| compound | symmetry | system | functional | remark | result |
|---|---|---|---|---|---|
| 4H-silicon carbide | P6₃mc, no. 186 | Va_Si-Mg_Si, first defect on the hexagonal (h) and second on the cubic (k) Si site, net magnetic moment 2 μB when the charge is -2 and 3 μB when it is -3 | HISS | the same atoms are lower as another defect; the spin is unsure; may be a broken-symmetry spin state; the pair isn't bound at some charges; such values missed their lab check | photoluminescence linewidth at 0 K for recombination of a conduction-band electron with the defect in charge state -2 0.33 eV; luminescence band width at 0 K for capture of a hole by the defect with charge -3 0.36 eV |
| monoclinic hafnium oxide | P2₁/c, no. 14 | Cuᵢ-Sc_Hf, μ_tot(q = -1) = 1 μB, μ_tot(q = -2) = 0 μB | DD-r²SCAN | one charge is never the lowest (negative U); the host also self-traps holes; such values missed their lab check | luminescence band width at 0 K for capture of a hole by the defect with charge -2 0.51 eV |
| diamond cubic Si | Fd-3m | Au on Si's site next to Se on Si's site, net spin 2 μB at charge +1 and 1 μB at charge 0 | DFT-r2SCAN | the spin is unsure; such values missed their lab check | luminescence band width at 0 K for capture of a hole by the defect with charge 0 0.11 eV |
| 2H-aluminum nitride | - | point defect Pd_Al, μ_tot(q = +2) = 1 μB, μ_tot(q = +1) = 2 μB | DD-r²SCAN | such values missed their lab check | photoluminescence linewidth at 0 K for recombination of a conduction-band electron with the defect in charge state +2 0.54 eV |
| alpha-alumina | - | Va_O-Y_Al, μ_tot(q = -1) = 1 μB, μ_tot(q = -2) = 0 μB | DFT-HSE06 | the spin is unsure; such values missed their lab check | luminescence band width at 0 K for capture of a hole by the defect with charge -2 0.69 eV |
| β-silicon nitride | - | point defect C_Si, μ_tot(q = -1) = 1 μB, μ_tot(q = -2) = 0 μB | DFT-r2SCAN | one charge is never the lowest (negative U); such values missed their lab check | luminescence band width at 0 K for capture of a hole by the defect with charge -2 0.80 eV |